DFT results

When a free-standing 0.98 nm diameter [100] nanowire of Rh [Fm-3m] (21 atoms per repeat) is calculated with r2SCAN meta-GGA (remark: not checked against measurements; magnetic here, unlike the bulk, perhaps spuriously), the E − E_bulk per atom at 0 K is 0.984 eV per atom and the energy relative to bulk, normalised to the nominal surface area (T = 0 K) is 2.82 J m-2.